Calculated properties

compound; space group; case; method; volume [Å³ per atom]
orthorhombic BaSrAu3Al4As; Pmm2; -; GGA-PBEsol; 21.5
α-nitrogen; Pa-3; relaxed from P213; PET-MAD-S 1.6+D3(BJ) (machine-learned potential); 21.6